Calculated properties

formula & space group & system & method & remark & result \\
\hline
MgPt9Al2 & P4/mmm, No. 123 & point defect Ga(Al), 1 out of 8 & DFT-PBEsol & - & N(E) within ~0.4 eV of E_F 0.634 states/eV per atom \\
Ag2H2OFI & P2_1, No. 4 & - & DFT-r2SCAN & - & lattice parameter a 4.744 Å; unit-cell edge length b 7.826 Å; lattice parameter c 6.182 Å \\
Zr4N3 & I4/mmm, No. 139 & (100) surface, film thickness 4.5 Å & DFT-HSE06 & doubtful: it includes the strain energy of another functional's geometry & E_surf 1.57 J m-2 \\
MgCd2Hg2Te5 & Cm, No. 8 & point defect Zn(Hg) (site 1 of 2), 1 out of 6 & r2SCAN+D3(BJ)-ATM & - & ΔE_sub -0.70 eV \\
Ti3Sb & I4/mcm, No. 140 & (101) surface, film thickness 4.6 Å & DFT-r2SCAN & - & N(E) within ~0.2 eV of E_F 0.940 states/eV per atom \\
Mg3BN3 & P63/mmc & Cr substituting for B, 1 in 8 & r2SCAN+rVV10 & - & ΔE_sub 4.07 eV \\
ScInS2 & P6_3/mmc, No. 194 & (11-20) surface, film thickness 7.3 Å & r2SCAN+SOC & doubtful: it includes the strain energy of another functional's geometry & E_surf 0.60 J m-2 \\
Y2Pd3ZnSi4 & P-4m2, No. 115 & point defect Co(Pd) (4-fold site), 1 out of 12 & DFT-PBEsol & - & N(E) within ~0.4 eV of E_F 0.361 states/eV per atom \\
Sc3CoRh2Pt6 & C2/m & - & optB88-vdW & doubtful: it includes the strain energy of another functional's geometry & mixing enthalpy with respect to P4/mmm ScRhPt2 and P4/mmm ScCoPt2 3.873 meV atom⁻¹ \\
Ru6Co6CuNi3 & Fmm2, No. 42 & - & DFT-r2SCAN & - & N(E) within ~0.4 eV of E_F 0.915 states/eV per atom; spin polarisation of the electronic states near the Fermi level 0.60 %; maximum spin magnetic moment on a single atom 2.044 μ_B \\
RuNiCuAl3 & P3m1, No. 156 & point defect Ni(Ru) (q = 0), 36-atom supercell, referenced to the pure elements & rSCAN & doubtful: it includes the strain energy of another functional's geometry & defect formation energy -0.09 eV \\
Mg2FeTaO6 & R3 & - & DFT-HSE06 & not the ground state & calculated width of the largest electronic gap close to E_F 3.780 eV; calculated energy of the lowest unoccupied state relative to the highest occupied state 3.780 eV; maximum spin magnetic moment on a single atom 4.128 μ_B \\
CoPt2Ni & - & film, in (100) orientation,, ~9 Å thick ({110} of the parent tetragonal lattice), outermost Pt replaced by Sn & DFT-HSE06 & doubtful & electron work function 4.54 eV \\
LiCoPO4 & C2/c, No. 15 & - & PBEsol+DMFT & - & long-time d-shell moment in the paramagnet (maximum over sites) 2.885 μ_B; maximum short-time (τ = 0) d-shell moment 2.905 μ_B \\
Ba4CaInAl5 & P-6m2, No. 187 & point defect Hg(Al) (4-fold site), 1 out of 20 & DFT-HSE06 & - & ΔE_sub -0.11 eV \\
Mg2CdZnTe4 & Pmm2, No. 25 & point defect V(Te) (q = 0) (next to 2 Cd and 2 Mg), 32-atom supercell, referenced to the pure elements & SG4 & - & defect formation energy 2.54 eV \\
Mo2Ru4CuAl & R-3m & - & r2SCAN+D3(BJ)+SOC & doubtful: it includes the strain energy of another functional's geometry & enthalpy of formation -0.18 eV per atom \\
Rh2NiAl4 & R-3m, No. 166 & - & DFT-PBEsol & - & N(E) within ~0.4 eV of E_F 0.325 states/eV per atom \\
inverse Heusler Mn2CoGa & F-43m & Ru substituting for Co, 1 in 8 & DFT-r2SCAN & doubtful & ΔE_sub -0.26 eV \\
In8Te2Se3S3 & Cm, No. 8 & free-standing 2D crystal, 2L & r2SCAN+D3(BJ) & - & electron effective mass 0.20 mₑ \\
YAgTeS & Cmm2, No. 35 & - & BEEF-vdW & - & electron effective mass 0.30 mₑ \\
FePt2 & I4_1/amd, No. 141 & (001) surface, film thickness 23.0 Å & DFT-r2SCAN & - & calculated band gap 0.00 eV \\
ordered Zr0.25Ti0.75Zn2 & P3m1, No. 156 & point defect V(Zn) (q = 0) (site 1 of 4), 36-atom supercell, referenced to the pure elements & DFT-PBEsol & - & defect formation energy 1.80 eV \\
RbFeS2 & C2/m, No. 12 & point defect Cl(S) (2-fold site), 1 out of 20 & DFT-PBEsol & - & lattice parameter a 8.494 Å; unit-cell edge length b 11.44 Å; lattice parameter c 5.158 Å; average distance from the dopant site to its 2 nearest neighbors 2.289 Å; atomic volume change ΔΩ/Ω_0 0.725 % \\